{"formula": "rhombohedral NdOF", "case": "(0001) facet, 6.5 Å film", "xc": "r²SCAN", "magnetic moment [Bohr magnetons per atom]": 1.0}
{"formula": "DyTiGe (dysprosium titanium germanide)", "case": "slab cut parallel to the (001) plane, about 8 Å thick", "xc": "PBEsol+SOC", "magnetic moment [Bohr magnetons per atom]": 1.7}
{"formula": "Ru-Fe-Ir compound Ru4FeIr4", "sg": "I4/mmm", "case": "(101) facet, 6.8 Å film", "xc": "PBEsol", "magnetic moment [Bohr magnetons per atom]": 0.3}
{"formula": "CrPd3Cu3", "case": "(0001) film, about 11 Å thick (on the ordered crystal's own axes)", "xc": "HISS", "remark": "not the ground state", "magnetic moment [Bohr magnetons per atom]": 0.7}
{"formula": "CuAuO2", "sg": "P63/mmc", "case": "(10-10) surface, 5.2 Å film", "xc": "optPBE-vdW", "magnetic moment [Bohr magnetons per atom]": 0.0}
{"formula": "NiF3 (nickel fluoride)", "sg": "R-3", "case": "(11-20) facet, 9.6 Å film", "xc": "r²SCAN", "magnetic moment [Bohr magnetons per atom]": 0.2}
{"formula": "Mn-Ni-Ga compound MnNi3Ga2", "sg": "P-3m1", "case": "(10-10) facet, 7.0 Å film", "xc": "r²SCAN", "magnetic moment [Bohr magnetons per atom]": 0.8}
{"formula": "antifluorite K2ReBr6", "sg": "Fm-3m", "xc": "LDA", "remark": "not the ground state", "magnetic moment [Bohr magnetons per atom]": 0.3}
{"formula": "TiVO4 (titanium vanadium oxide)", "sg": "P2_1/m", "case": "(010) facet, 5.5 Å film", "xc": "TASK", "magnetic moment [Bohr magnetons per atom]": 0.2}
{"formula": "Pr-Sn compound PrSn2", "sg": "Cmmm", "xc": "PBEsol", "magnetic moment [Bohr magnetons per atom]": 0.7}
{"formula": "Fe2Si (iron silicide)", "sg": "P-62m", "xc": "HSE06", "magnetic moment [Bohr magnetons per atom]": 1.5}
{"formula": "KMoPO5Cl", "sg": "P4/nmm", "case": "(100) facet, 6.4 Å film", "xc": "LDA", "magnetic moment [Bohr magnetons per atom]": 0.1}
{"formula": "Ti2VSn", "case": "(110) film, about 12 Å thick (on the ordered crystal's own axes), with Si for the outermost Sn", "xc": "PBEsol", "magnetic moment [Bohr magnetons per atom]": 0.3}
{"formula": "Fe6Co", "sg": "I4/mmm", "xc": "PBEsol", "magnetic moment [Bohr magnetons per atom]": 2.2}
{"formula": "Fe-Co-Al compound Fe2Co3Al", "sg": "P2/m", "xc": "OFR2", "magnetic moment [Bohr magnetons per atom]": 1.6}
{"formula": "Li-Ce-Sn compound LiCeSn2", "sg": "Cmcm", "case": "(001) facet, 6.8 Å film", "xc": "PBEsol+SOC", "remark": "doubtful: the run may have ended in a false, metastable or unconverged electronic or spin state", "magnetic moment [Bohr magnetons per atom]": 0.1}